First-principles data

crystal  case  theory  work function φ [eV]
B1 AmP(110) surface  6.0 Å thick  HSEsol  3.4